formula & symmetry & method & remark & E_f [eV per atom] \\
\hline
Sn₄RuP₄ & P1, No. 1 & DFT (PBEsol) & - & -0.2 \\
PbB₂ZrS₃O₃ & P1, No. 1 & r2SCAN meta-GGA & - & -1.8 \\
Ti2Al2CN & Imm2 & DFT (PBEsol) & - & -0.6 \\
CuRbCs₄O₂Se & P4/mmm, No. 123 & DFT (PBEsol) & - & -1.1 \\
NaGeCl₃ & R3c, No. 161 & PET-MAD-S 1.6 (machine-learned potential) & - & -1.4 \\
V₅Ge & Cmmm, No. 65 & DFT-LDA & - & -0.2 \\
Ga7AlTe8 & P3m1 & DFT-LDA & doubtful: it includes the strain energy of another functional's geometry & -0.3 \\
In₅NAs₄ & R3m, No. 160 & r2SCAN meta-GGA & - & -0.2 \\
CuRhAg₄ & I422, No. 97 & r2SCAN meta-GGA & - & 0.2 \\
Pt₂FeNb & P4/mmm, No. 123 & DFT-LDA & - & -0.5 \\
Ag₂Cu₃Sr & P6/mmm, No. 191 & OFR2 & - & 0.0 \\
Be3ZnSe3Te & Pm & HSE06 hybrid DFT & - & -0.7 \\
PdNiV₈ & Cmmm, No. 65 & r2SCAN+rVV10 & - & -0.1 \\
InAl2Sn & Fm-3m & WC & - & 0.2 \\
PtRhMo₂ & Pmmm, No. 47 & DFT (PBEsol) & - & -0.3 \\
Pd₂InAu & P4mm, No. 99 & DFT (PBEsol) & - & -0.3 \\
TiGe3C4 & R3m & SCAN+rVV10 & - & 0.2 \\
NbTaAs₂ & Imm2, No. 44 & r2SCAN meta-GGA & - & -0.7 \\
Rb2MgCdF6 & Fm-3m & r2SCAN+SOC & - & -3.1 \\
Ag₂Au₂Ca & I4/mmm, No. 139 & WC & doubtful: it includes the strain energy of another functional's geometry & -0.3 \\
MoZrS₄ & Cm, No. 8 & HSE06+D3(BJ) & - & -1.2 \\
Zn₃Hg₃Se₂S₂Te₂ & Cm, No. 8 & r2SCAN meta-GGA & - & -0.5 \\
Au3Al & P63/mmc & AM05 & doubtful: it includes the strain energy of another functional's geometry & -0.2 \\
SnAlAgS₄ & I4̄, No. 82 & BEEF-vdW & - & -0.7 \\